substitutional Cl atom in the topmost atomic layer of the stepped Ru(10-15) surface, Cl relaxes off the site
functional: rev-vdW-DF2
height of Cl above the clean surface's top atoms: 1.45 Å
displacement of Cl from the lattice site: 2.20 Å
distance from Cl to the nearest Ru: 2.37 Å
Bader charge of Cl: -0.46 e
largest displacement of a host atom: 0.10 Å

one chlorine atom incorporated on the aluminum sublattice of NiAl at 2.1 Å below the Al/Ni-terminated (110) face
functional: rev-vdW-DF2
height of Cl above the clean surface's top atoms: -1.58 Å
displacement of Cl from the lattice site: 0.65 Å
distance from Cl to the nearest Ni: 2.22 Å
distance from Cl to the nearest Al: 2.62 Å
Bader charge of Cl: -0.66 e
largest displacement of a host atom: 0.35 Å

subsurface chlorine occupying an interstitial position in Si-terminated tetragonal MoSi2(112), 1.2 Cl atoms/nm², most stable site 2.15 to 4.3 Å deep
functional: rev-vdW-DF2
remark: metastable, as a structure with a displaced host atom lies over 1 eV lower
height of Cl above the clean surface's top atoms: -4.20 Å
distance from Cl to the nearest Mo: 2.22 Å
distance from Cl to the nearest Si: 2.22 Å
Bader charge of Cl: -1.11 e

Cl in place of one Si atom 0.5 Å below the Si/Ti-terminated C54-TiSi2(131) surface, axes a < b < c, Cl relaxes off the site
functional: rev-vdW-DF2
remark: metastable, as the impurity lies lower away from the site
height of Cl above the clean surface's top atoms: 1.02 Å
displacement of Cl from the lattice site: 1.81 Å
distance from Cl to the nearest Ti: 2.56 Å
distance from Cl to the nearest Si: 2.74 Å
Bader charge of Cl: -0.69 e
largest displacement of a host atom: 1.18 Å

Cl in place of one Ta atom 4.2 Å below the Si-terminated TaSi2(10-12) surface, Cl relaxes off the site
functional: rev-vdW-DF2
height of Cl above the clean surface's top atoms: -3.47 Å
displacement of Cl from the lattice site: 0.96 Å
distance from Cl to the nearest Si: 2.42 Å
distance from Cl to the nearest Ta: 2.50 Å
Bader charge of Cl: -0.79 e
largest displacement of a host atom: 0.82 Å

single Cl-for-Zr substitution 1.1 Å under the terminating Si plane of ZrSi2(021), axes c < a < b, Cl relaxes off the site
functional: rev-vdW-DF2
remark: metastable, as the impurity lies over 1 eV lower away from the site
height of Cl above the clean surface's top atoms: -2.37 Å
displacement of Cl from the lattice site: 1.29 Å
distance from Cl to the nearest Si: 2.13 Å
Bader charge of Cl: -0.85 e
largest displacement of a host atom: 0.57 Å

surface-bound atomic chlorine on copper (110), 1.8 Cl atoms/nm², most stable site
functional: rev-vdW-DF2
height of Cl above the clean surface's top atoms: 1.99 Å
distance from Cl to the nearest Cu: 2.26 Å
Bader charge of Cl: -0.52 e

one chlorine atom incorporated on the aluminum sublattice of RhAl at 2.2 Å below the Al/Rh-terminated (110) face
functional: rev-vdW-DF2
height of Cl above the clean surface's top atoms: -1.79 Å
displacement of Cl from the lattice site: 0.39 Å
distance from Cl to the nearest Rh: 2.28 Å
Bader charge of Cl: -0.41 e
largest displacement of a host atom: 0.16 Å

Cl in place of one Mo atom 2.5 Å below the Mo(111) surface
functional: rev-vdW-DF2
height of Cl above the clean surface's top atoms: -2.44 Å
displacement of Cl from the lattice site: 0.44 Å
distance from Cl to the nearest Mo: 2.33 Å
Bader charge of Cl: -0.74 e
largest displacement of a host atom: 0.15 Å

Cl_Si defect 0.3 Å beneath the Ni/Si-terminated (111) surface of NiSi, axes b < a < c, Cl relaxes off the site
functional: rev-vdW-DF2
height of Cl above the clean surface's top atoms: 0.92 Å
displacement of Cl from the lattice site: 1.35 Å
distance from Cl to the nearest Ni: 2.23 Å
Bader charge of Cl: -0.49 e
largest displacement of a host atom: 0.18 Å

surface-bound atomic chlorine on palladium (111), 1.7 Cl atoms/nm², most stable site
functional: rev-vdW-DF2
height of Cl above the clean surface's top atoms: 1.79 Å
distance from Cl to the nearest Pd: 2.43 Å
Bader charge of Cl: -0.33 e

single Cl-for-Mo substitution 1.5 Å under the terminating Si plane of Mo3Si(110), Cl relaxes off the site
functional: rev-vdW-DF2
remark: metastable, as the impurity lies lower away from the site
height of Cl above the clean surface's top atoms: -0.05 Å
displacement of Cl from the lattice site: 1.49 Å
distance from Cl to the nearest Si: 2.48 Å
distance from Cl to the nearest Mo: 2.65 Å
Bader charge of Cl: -0.67 e
largest displacement of a host atom: 0.33 Å

Al/Ru-terminated RuAl(110) with one Ru atom 4.2 Å below the surface replaced by Cl
functional: rev-vdW-DF2
height of Cl above the clean surface's top atoms: -3.67 Å
displacement of Cl from the lattice site: 0.65 Å
distance from Cl to the nearest Al: 2.36 Å
distance from Cl to the nearest Ru: 2.57 Å
Bader charge of Cl: -0.86 e
largest displacement of a host atom: 0.44 Å

chlorine incorporated at one Si lattice site 2.7 Å beneath the IrSi(011) surface (Si-terminated), axes b < a < c
functional: rev-vdW-DF2
remark: a whole plane shifted sideways, so it may depend on the slab's size
height of Cl above the clean surface's top atoms: -2.75 Å
displacement of Cl from the lattice site: 0.18 Å
distance from Cl to the nearest Ir: 2.44 Å
distance from Cl to the nearest Si: 2.83 Å
Bader charge of Cl: -0.34 e
largest displacement of a host atom: 0.59 Å

atomic Cl on the Al/Ir-terminated IrAl(110) surface, 2.0 Cl atoms/nm², most stable site
functional: rev-vdW-DF2
height of Cl above the clean surface's top atoms: 1.87 Å
distance from Cl to the nearest Ir: 2.50 Å
distance from Cl to the nearest Al: 2.58 Å
Bader charge of Cl: -0.65 e

Cl in place of one Si atom 3.1 Å below the Si-terminated PtSi(011) surface, axes b < a < c
functional: rev-vdW-DF2
height of Cl above the clean surface's top atoms: -3.02 Å
displacement of Cl from the lattice site: 0.42 Å
distance from Cl to the nearest Pt: 2.49 Å
Bader charge of Cl: -0.40 e
largest displacement of a host atom: 0.63 Å

substitutional Cl at a lattice site 2.2 Å below the stepped Rh(211) surface, Cl relaxes off the site
functional: rev-vdW-DF2
remark: metastable, as the impurity lies over 1 eV lower away from the site
height of Cl above the clean surface's top atoms: -1.36 Å
displacement of Cl from the lattice site: 0.95 Å
distance from Cl to the nearest Rh: 2.23 Å
Bader charge of Cl: -0.31 e
largest displacement of a host atom: 0.27 Å

Cl in place of one Si atom 4.4 Å below the Co/Si-terminated CoSi(100) surface
functional: rev-vdW-DF2
remark: run without spin, though it may be magnetic
height of Cl above the clean surface's top atoms: -4.45 Å
displacement of Cl from the lattice site: 0.21 Å
distance from Cl to the nearest Co: 2.19 Å
Bader charge of Cl: -0.51 e
largest displacement of a host atom: 0.16 Å

Cl_Co defect 2.1 Å beneath the Al/Co-terminated (110) surface of CoAl, Cl relaxes off the site
functional: rev-vdW-DF2
height of Cl above the clean surface's top atoms: -1.31 Å
displacement of Cl from the lattice site: 0.99 Å
distance from Cl to the nearest Co: 2.32 Å
distance from Cl to the nearest Al: 2.40 Å
Bader charge of Cl: -1.00 e
largest displacement of a host atom: 0.85 Å

chlorine incorporated at one Si lattice site 4.1 Å beneath the NbSi2(10-12) surface (Si-terminated)
functional: rev-vdW-DF2
height of Cl above the clean surface's top atoms: -4.16 Å
displacement of Cl from the lattice site: 0.06 Å
distance from Cl to the nearest Nb: 2.49 Å
distance from Cl to the nearest Si: 2.75 Å
Bader charge of Cl: -0.75 e
largest displacement of a host atom: 0.25 Å